Relaxed structures from a DFT study of the As vacancy at the Ga core of the Frank partial of vacancy type in GaAs (F-43m)

They can include metastable forms and reference structures, such as a clean host or a free molecule. Learned potentials proposed many of the starting structures, and made any amorphous part.

The defect in the dipole's cell (As307Ga308, charge +1), relaxed in r2SCAN:
615
Lattice="21.3215 -21.2769 -1.8854 20.0624 21.2769 1.9412 0 0 16.0337" pbc="T T T"
Ga 26.286 -11.017 0.048
As 33.067 -7.437 0.047
Ga 7.863 -6.645 0.041
As 7.913 -4.174 0.032
Ga 10.275 -3.619 -0.03
Ga 3.356 -2.959 0.03
As 3.502 -0.472 0.043
As 37.725 -0.354 0.045
As 19.115 -18.34 0.087
Ga 21.502 -17.576 0.093
As 21.588 -15.112 0.074
Ga 23.945 -14.328 0.066
Ga 16.944 -14.106 0.075
As 23.97 -11.861 0.061
As 16.995 -11.642 0.071
Ga 19.34 -10.953 0.07
Ga 12.425 -10.409 0.075
As 19.366 -8.504 0.069
As 26.279 -8.547 0.063
As 12.439 -7.954 0.09
Ga 21.685 -7.762 0.064
Ga 28.471 -7.459 0.104
Ga 14.806 -7.393 0.062
Ga 35.279 -6.26 0.058
As 21.684 -5.317 0.066
As 14.837 -4.96 0.065
Ga 23.987 -4.582 0.062
Ga 17.18 -4.329 0.072
Ga 30.517 -3.866 0.11
As 35.286 -3.732 0.055
Ga 37.649 -2.85 0.057
As 24.023 -2.14 0.052
As 17.241 -1.911 0.094
Ga 19.554 -1.174 0.079
Ga 12.701 -0.592 0.098
As 28.37 -4.995 0.232
Ga 14.953 2.122 0.218
As 12.598 1.741 0.872
Ga 9.469 7.589 1.792
As 7.362 6.196 1.946
As 14.094 7.662 1.929
As 9.531 10.054 1.893
Ga 11.687 11.349 1.923
Ga 27.46 -14.28 2.042
Ga 29.676 -10.593 2.023
As 4.506 -3.839 2.032
Ga 6.894 -3.168 2.034
As 7.175 -0.652 2.025
As 34.106 -0.311 2.034
Ga 4.817 0.319 2.022
Ga 38.964 0.457 2.049
Ga 31.917 0.945 2.018
As 22.992 1.165 2.043
As 4.972 2.822 2.013
As 32.159 3.442 2.002
Ga 7.377 3.613 2.022
Ga 34.543 4.023 2.014
As 25.315 4.305 2.016
As 18.538 4.521 2.042
Ga 27.649 4.907 2.001
Ga 20.826 5.297 2.022
As 34.648 6.509 2.007
As 27.725 7.34 1.99
As 20.847 7.735 1.988
Ga 30.102 7.851 1.997
Ga 23.164 8.462 1.989
Ga 16.341 8.585 1.964
As 30.121 10.309 1.993
As 23.191 10.907 1.977
As 16.31 11.027 1.954
Ga 25.528 11.595 1.982
Ga 18.616 11.863 1.964
As 25.562 14.043 1.975
As 18.64 14.319 1.956
Ga 20.981 15.098 1.965
As 21.048 17.559 1.959
As 22.686 -18.405 2.102
Ga 17.949 -17.488 2.089
As 25.121 -15.141 2.072
As 18.067 -15.01 2.079
Ga 20.428 -14.275 2.079
As 20.477 -11.811 2.073
As 27.472 -11.772 2.053
As 13.538 -11.347 2.068
Ga 22.812 -11.038 2.066
Ga 15.891 -10.723 2.075
As 22.828 -8.577 2.069
As 15.911 -8.272 2.078
As 29.749 -8.117 2.052
Ga 25.136 -7.75 2.069
As 8.955 -7.574 2.052
Ga 18.257 -7.628 2.075
Ga 11.303 -6.967 2.064
Ga 31.891 -6.765 2.056
As 25.112 -5.289 2.091
As 18.277 -5.191 2.078
As 11.319 -4.482 2.072
Ga 20.588 -4.463 2.076
As 31.899 -4.244 2.063
Ga 13.726 -4.114 2.071
Ga 34.082 -2.922 2.056
As 20.684 -2.028 2.071
As 13.703 -1.718 2.079
Ga 22.987 -1.255 2.106
Ga 16.079 -1.074 2.086
As 16.254 1.317 2.093
Ga 25.314 1.891 2.076
Ga 18.521 2.092 2.062
Ga 13.992 5.269 2.13
Ga 27.215 -4.006 2.27
As 11.565 4.759 2.542
As 12.742 1.504 3.389
Ga 26.545 -1.656 3.659
As 10.847 6.902 3.667
As 26.463 0.843 3.942
Ga 12.899 8.289 3.911
As 12.892 10.723 3.933
As 19.978 20.875 3.948
As 12.441 -7.943 4.045
Ga 28.482 -7.547 4.03
Ga 30.535 -3.894 4.037
Ga 3.357 -2.962 4.028
As 3.507 -0.477 4.001
Ga 1.171 0.397 3.996
As 30.567 0.497 4.045
Ga 35.383 0.524 4.039
Ga 21.858 2.009 4.044
Ga 15.039 2.115 4.029
As 8.555 2.618 4.05
As 35.628 3.051 4.023
Ga 3.754 3.656 3.998
As 28.727 4.064 4.013
As 21.919 4.442 4.029
Ga 31.115 4.45 4.015
Ga 24.232 5.161 4.027
Ga 17.431 5.347 4.044
As 31.203 6.911 4.004
Ga 33.567 7.469 4.013
As 24.278 7.594 3.99
As 17.44 7.779 3.987
Ga 26.613 8.26 3.973
Ga 19.737 8.581 3.994
As 26.642 10.695 3.978
As 19.751 11.029 3.974
Ga 29.014 11.242 3.993
Ga 15.135 11.774 3.957
Ga 22.079 11.786 3.979
As 22.122 14.244 3.971
As 15.15 14.253 3.95
Ga 24.475 14.963 3.981
Ga 17.471 15.128 3.959
As 17.507 17.598 3.951
Ga 19.878 18.397 3.958
As 19.116 -18.342 4.098
Ga 21.502 -17.581 4.106
As 21.584 -15.117 4.087
Ga 23.939 -14.338 4.08
Ga 16.948 -14.106 4.08
As 23.959 -11.872 4.072
As 16.996 -11.643 4.076
Ga 19.34 -10.955 4.078
Ga 26.27 -11.034 4.057
Ga 12.431 -10.398 4.056
As 26.268 -8.57 4.067
As 19.363 -8.508 4.079
Ga 21.682 -7.77 4.077
As 33.073 -7.453 4.055
Ga 14.804 -7.373 4.088
Ga 7.856 -6.641 4.057
Ga 35.28 -6.261 4.066
As 21.66 -5.332 4.087
As 28.454 -5.132 4.051
As 14.828 -4.935 4.098
Ga 23.935 -4.548 4.077
Ga 17.177 -4.326 4.085
As 7.898 -4.167 4.063
As 35.287 -3.733 4.06
Ga 37.648 -2.849 4.067
As 24.142 -2.134 4.071
As 17.242 -1.907 4.073
Ga 19.555 -1.172 4.064
Ga 12.705 -0.782 4.138
As 37.724 -0.353 4.053
As 19.56 1.258 4.091
As 15.168 4.509 4.089
Ga 10.265 -3.643 4.178
Ga 8.248 0.113 4.15
Ga 29.626 -1.687 4.347
Ga 11.027 3.1 4.255
Ga 28.581 1.764 4.75
As 10.351 -1.223 4.818
Ga 9.554 7.346 5.791
As 9.589 9.905 5.841
Ga 25.272 1.77 5.933
As 7.348 6.157 5.907
As 13.993 7.532 5.944
Ga 11.683 11.323 5.933
As 27.485 -11.793 6.047
Ga 29.703 -10.64 5.963
As 29.75 -8.15 6.013
Ga 31.88 -6.778 6.049
As 4.469 -3.855 6.041
As 27.734 -1.959 6.05
As 34.144 -0.325 6.046
Ga 4.669 0.339 6.032
Ga 31.971 0.91 6.038
As 22.956 1.149 6.033
As 4.955 2.824 6.002
As 32.171 3.431 6.016
Ga 7.377 3.605 6.022
Ga 34.545 4.03 6.025
As 25.368 4.236 5.971
Ga 27.672 5.03 5.99
Ga 20.809 5.285 6.032
As 34.653 6.513 6.02
As 27.709 7.429 5.993
As 20.86 7.727 5.993
Ga 30.102 7.87 6
Ga 16.251 8.517 5.982
Ga 23.175 8.463 5.991
As 30.127 10.324 5.999
As 23.192 10.906 5.983
As 16.284 10.981 5.966
Ga 25.533 11.575 5.988
Ga 18.595 11.84 5.975
As 25.561 14.029 5.987
As 18.629 14.303 5.966
Ga 20.973 15.089 5.972
As 21.046 17.553 5.963
As 22.697 -18.406 6.114
Ga 17.948 -17.486 6.098
As 25.138 -15.144 6.08
As 18.064 -15.008 6.088
Ga 20.424 -14.275 6.088
Ga 27.494 -14.304 6.055
As 20.476 -11.812 6.082
As 13.534 -11.316 6.075
Ga 22.809 -11.042 6.077
Ga 15.895 -10.73 6.08
As 22.834 -8.584 6.078
As 15.915 -8.286 6.081
Ga 25.138 -7.752 6.074
As 8.969 -7.58 6.058
Ga 18.257 -7.63 6.084
Ga 11.353 -7.095 6.077
As 25.146 -5.303 6.062
As 18.27 -5.195 6.09
As 11.405 -4.666 6.085
Ga 20.578 -4.465 6.088
Ga 27.422 -4.392 6.108
As 31.882 -4.256 6.057
Ga 13.738 -4.01 6.105
Ga 6.835 -3.17 6.065
Ga 34.075 -2.938 6.06
As 20.671 -2.034 6.068
As 13.852 -1.565 6.146
Ga 22.987 -1.27 6.054
Ga 16.201 -1.031 6.093
As 6.925 -0.637 6.086
Ga 38.974 0.454 6.059
As 16.054 1.372 6.136
Ga 18.387 2.108 6.078
As 18.507 4.534 6.068
Ga 13.897 5.083 6.076
As 12.105 3.445 6.389
Ga 28.622 1.816 7.229
As 10.38 -1.187 7.345
As 10.701 6.88 7.848
Ga 12.829 8.211 7.94
As 12.872 10.674 7.943
As 7.912 -4.175 8.049
Ga 10.275 -3.619 7.987
Ga 3.356 -2.96 8.047
Ga 29.579 -1.717 7.978
Ga 26.36 -1.201 8.016
Ga 8.333 0.209 7.966
Ga 1.169 0.398 8.036
As 30.547 0.494 8.008
As 26.409 1.161 8.008
As 19.575 1.254 8.046
Ga 21.874 2.009 8.039
As 8.587 2.828 8.05
As 35.63 3.049 8.029
Ga 3.774 3.655 8.008
As 28.746 4.107 7.981
As 21.929 4.438 8.025
Ga 31.129 4.492 7.998
Ga 24.246 5.134 7.961
As 31.213 6.944 8.006
Ga 33.574 7.497 8.017
As 24.281 7.575 7.985
As 17.448 7.78 7.982
Ga 26.612 8.255 8.013
Ga 19.744 8.578 7.987
As 26.638 10.69 8.001
As 19.751 11.025 7.98
Ga 29.008 11.24 8.002
Ga 15.112 11.759 7.962
Ga 22.078 11.779 7.985
As 15.143 14.245 7.96
As 22.113 14.236 7.979
Ga 24.461 14.951 7.985
Ga 17.467 15.125 7.967
As 17.509 17.598 7.959
Ga 19.885 18.399 7.966
As 20.004 20.878 7.956
As 19.116 -18.342 8.104
Ga 21.501 -17.579 8.11
As 21.586 -15.116 8.091
Ga 23.942 -14.337 8.082
Ga 16.953 -14.097 8.092
As 23.967 -11.873 8.076
As 17.001 -11.633 8.088
Ga 26.284 -11.038 8.058
Ga 19.346 -10.947 8.086
Ga 12.429 -10.403 8.092
As 26.284 -8.58 8.068
As 19.374 -8.498 8.087
As 12.441 -7.949 8.107
Ga 21.694 -7.754 8.081
Ga 28.53 -7.619 8.054
Ga 14.808 -7.388 8.08
As 33.064 -7.443 8.059
Ga 7.863 -6.646 8.058
Ga 35.274 -6.257 8.075
As 21.704 -5.309 8.083
As 28.518 -5.213 8.098
As 14.836 -4.956 8.085
Ga 24.008 -4.552 8.067
Ga 17.178 -4.326 8.094
Ga 30.569 -3.905 8.09
As 35.28 -3.73 8.072
Ga 37.644 -2.85 8.074
As 24.113 -2.118 8.062
As 17.247 -1.908 8.108
Ga 19.564 -1.175 8.081
Ga 12.699 -0.59 8.114
As 3.502 -0.473 8.06
As 37.724 -0.354 8.064
Ga 35.382 0.521 8.056
As 15.108 4.528 8.122
Ga 17.387 5.35 8.078
Ga 14.953 2.124 8.236
Ga 10.726 4.369 8.166
As 12.599 1.743 8.89
Ga 9.467 7.589 9.806
As 14.09 7.666 9.947
As 9.522 10.054 9.902
Ga 11.681 11.342 9.937
As 4.506 -3.841 10.049
As 27.728 -1.963 10.028
As 7.175 -0.653 10.043
As 34.082 -0.296 10.048
Ga 4.817 0.318 10.039
Ga 31.903 1.017 10.002
Ga 25.286 1.957 10.019
As 4.972 2.821 10.03
As 32.172 3.491 10.009
Ga 7.377 3.612 10.039
Ga 34.558 4.041 10.027
As 25.308 4.356 10.016
Ga 27.655 4.918 10.003
Ga 20.832 5.296 10.03
As 7.36 6.194 9.962
As 34.658 6.524 10.023
As 27.73 7.351 10.003
As 20.85 7.733 10.002
Ga 30.104 7.868 10.011
Ga 23.171 8.448 9.992
Ga 16.339 8.585 9.981
As 30.123 10.322 10.009
As 23.194 10.898 9.988
As 16.306 11.027 9.972
Ga 25.529 11.592 9.996
Ga 18.614 11.862 9.981
As 25.562 14.041 9.99
As 18.637 14.318 9.975
Ga 20.98 15.096 9.982
As 21.047 17.557 9.977
As 22.686 -18.407 10.119
Ga 17.951 -17.487 10.105
As 25.12 -15.144 10.09
As 18.068 -15.009 10.095
Ga 20.429 -14.276 10.096
Ga 27.459 -14.284 10.06
As 20.479 -11.812 10.09
As 27.471 -11.781 10.071
As 13.547 -11.334 10.085
Ga 22.814 -11.045 10.082
Ga 15.899 -10.714 10.091
Ga 29.68 -10.613 10.051
As 22.836 -8.586 10.082
As 15.918 -8.264 10.095
As 29.757 -8.149 10.08
Ga 25.145 -7.77 10.075
As 8.956 -7.571 10.07
Ga 18.264 -7.621 10.091
Ga 11.305 -6.964 10.082
Ga 31.893 -6.79 10.077
As 25.143 -5.317 10.076
As 18.288 -5.185 10.095
As 11.318 -4.48 10.089
Ga 20.601 -4.455 10.085
Ga 27.399 -4.393 10.09
As 31.902 -4.277 10.091
Ga 13.725 -4.111 10.089
Ga 6.894 -3.169 10.051
Ga 34.066 -2.924 10.073
As 20.69 -2.019 10.079
As 13.703 -1.715 10.095
Ga 22.995 -1.25 10.063
Ga 16.08 -1.071 10.097
Ga 38.965 0.455 10.066
As 22.988 1.174 10.053
As 16.259 1.32 10.109
Ga 18.528 2.093 10.072
As 18.542 4.521 10.056
Ga 13.989 5.272 10.149
As 11.562 4.764 10.563
As 12.744 1.507 11.406
As 10.84 6.911 11.689
Ga 29.615 -1.682 11.797
Ga 12.894 8.293 11.929
Ga 3.357 -2.963 12.045
Ga 26.362 -1.219 11.981
As 3.508 -0.477 12.018
Ga 1.171 0.396 12.012
As 30.564 0.517 12.004
Ga 35.381 0.524 12.041
As 26.401 1.154 12.034
Ga 15.042 2.117 12.045
As 35.63 3.054 12.036
Ga 3.753 3.654 12.016
As 28.746 4.118 12.03
As 21.918 4.447 12.046
Ga 31.133 4.492 12.022
Ga 24.225 5.177 12.043
As 31.215 6.944 12.019
Ga 33.581 7.485 12.029
As 24.279 7.606 12.009
As 17.442 7.778 12.003
Ga 26.616 8.265 11.989
Ga 19.74 8.579 12.009
As 12.882 10.727 11.953
As 26.643 10.699 11.995
As 19.752 11.027 11.99
Ga 29.015 11.246 12.012
Ga 15.128 11.774 11.975
Ga 22.082 11.778 11.992
As 22.124 14.239 11.986
As 15.142 14.253 11.969
Ga 24.475 14.961 11.997
Ga 17.466 15.127 11.977
As 17.502 17.597 11.969
Ga 19.875 18.395 11.975
As 19.978 20.873 11.965
As 19.115 -18.342 12.115
Ga 21.502 -17.581 12.123
As 21.585 -15.117 12.104
Ga 23.94 -14.339 12.097
Ga 16.952 -14.102 12.097
As 23.96 -11.873 12.09
As 17.001 -11.638 12.093
Ga 26.273 -11.034 12.076
Ga 19.347 -10.949 12.094
Ga 12.435 -10.393 12.075
As 26.278 -8.573 12.084
As 19.375 -8.499 12.093
As 12.444 -7.939 12.062
Ga 21.697 -7.758 12.086
Ga 28.505 -7.567 12.074
As 33.063 -7.455 12.089
Ga 14.807 -7.37 12.104
Ga 7.856 -6.641 12.075
Ga 35.272 -6.26 12.087
As 21.702 -5.312 12.088
As 28.488 -5.166 12.114
As 14.831 -4.933 12.114
Ga 24 -4.549 12.076
Ga 17.18 -4.324 12.098
As 7.898 -4.166 12.081
Ga 30.553 -3.884 12.095
As 35.277 -3.731 12.079
Ga 37.642 -2.849 12.085
As 24.104 -2.114 12.077
As 17.238 -1.905 12.084
Ga 19.547 -1.164 12.064
As 37.722 -0.353 12.067
As 19.563 1.264 12.107
Ga 21.862 2.017 12.06
As 8.554 2.619 12.068
As 15.17 4.511 12.105
Ga 17.434 5.345 12.059
Ga 10.264 -3.642 12.196
Ga 12.706 -0.78 12.155
Ga 8.248 0.114 12.168
Ga 11.026 3.102 12.272
As 10.352 -1.222 12.835
Ga 28.624 1.824 12.755
Ga 9.549 7.36 13.822
As 7.348 6.162 13.929
As 9.575 9.923 13.891
Ga 29.689 -10.599 14.022
As 27.749 -1.956 14.035
Ga 4.669 0.34 14.049
Ga 31.985 0.917 13.997
Ga 25.234 1.901 14.043
As 4.955 2.825 14.02
As 32.173 3.438 14.012
Ga 7.378 3.608 14.041
Ga 34.549 4.034 14.037
As 25.354 4.327 14.035
Ga 27.682 5.054 14.019
As 34.657 6.517 14.036
As 27.714 7.449 14.015
As 13.993 7.534 13.96
As 20.861 7.727 14.011
Ga 30.11 7.878 14.023
Ga 16.252 8.516 13.997
Ga 23.175 8.464 14.015
As 30.132 10.33 14.019
As 23.193 10.906 14.003
As 16.284 10.98 13.981
Ga 11.677 11.323 13.96
Ga 25.534 11.575 14.007
Ga 18.595 11.839 13.99
As 25.562 14.03 14.004
As 18.629 14.302 13.981
Ga 20.974 15.087 13.986
As 21.046 17.552 13.978
As 22.698 -18.404 14.132
Ga 17.946 -17.486 14.114
As 25.14 -15.14 14.099
As 18.063 -15.008 14.105
Ga 20.423 -14.275 14.105
Ga 27.495 -14.296 14.077
As 20.475 -11.812 14.1
As 27.484 -11.78 14.074
As 13.533 -11.321 14.092
Ga 22.809 -11.041 14.093
Ga 15.893 -10.733 14.097
As 22.831 -8.583 14.093
As 15.916 -8.288 14.096
As 29.715 -8.093 14.105
Ga 25.137 -7.762 14.087
As 8.97 -7.58 14.076
Ga 18.258 -7.631 14.097
Ga 11.353 -7.094 14.094
Ga 31.867 -6.768 14.081
As 25.135 -5.31 14.086
As 18.278 -5.196 14.1
As 11.405 -4.666 14.102
Ga 20.589 -4.468 14.09
Ga 27.389 -4.383 14.131
As 31.864 -4.248 14.113
Ga 13.739 -4.01 14.121
As 4.469 -3.855 14.058
Ga 6.835 -3.169 14.082
Ga 34.069 -2.941 14.085
As 20.632 -2.033 14.082
Ga 22.928 -1.257 14.052
Ga 16.202 -1.03 14.109
As 6.926 -0.637 14.103
As 34.147 -0.326 14.053
Ga 38.973 0.454 14.073
As 22.95 1.165 14.067
Ga 18.388 2.109 14.096
As 18.509 4.534 14.086
Ga 13.898 5.084 14.093
Ga 20.81 5.287 14.054
As 13.853 -1.565 14.162
As 16.055 1.372 14.152
As 12.106 3.446 14.406
Ga 28.634 1.82 15.222
As 10.381 -1.187 15.362
Ga 29.726 -1.656 15.656
Ga 26.142 -1.158 15.662
As 10.704 6.88 15.868
Ga 8.334 0.209 15.983
As 30.581 0.537 15.996
As 35.626 3.05 16.045
Ga 3.774 3.658 16.025
As 28.737 4.103 16.004
Ga 31.129 4.463 16.018
Ga 24.233 5.159 16.031
As 31.212 6.923 16.025
Ga 33.571 7.49 16.036
As 24.276 7.593 16.025
As 17.449 7.779 15.998
Ga 12.832 8.211 15.959
Ga 26.611 8.26 16.038
Ga 19.744 8.578 16.005
As 12.875 10.674 15.963
As 26.639 10.693 16.022
As 19.751 11.026 15.996
Ga 29.009 11.24 16.022
Ga 15.114 11.758 15.978
Ga 22.077 11.781 16.003
As 15.144 14.245 15.975
As 22.113 14.237 15.996
Ga 24.461 14.951 16.002
Ga 17.468 15.125 15.982
As 17.509 17.598 15.974
Ga 19.885 18.399 15.982
As 20.004 20.878 15.973
Ga 1.169 0.399 16.052
Ga 35.383 0.524 16.065
As 26.441 1.133 16.072
As 19.568 1.254 16.07
Ga 21.864 2.009 16.074
As 8.587 2.828 16.067
As 21.924 4.44 16.053
As 15.11 4.526 16.137
Ga 17.387 5.349 16.096
Ga 10.726 4.369 16.181
